{"compound": "ordered In₀.₅Ga₀.₅N", "space_group": "P4̄m2", "method": "DFT-PBEsol", "c33 [GPa]": 220.1, "c44 [GPa]": 105.0, "ν (Hill average)": 0.298, "theoretical Vickers hardness (Hv, empirical model) [GPa]": 11.16, "longitudinal sound velocity vl (polycrystalline) [km s⁻¹]": 6.228, "speed of sound (shear waves, polycrystal) [km s⁻¹]": 3.340}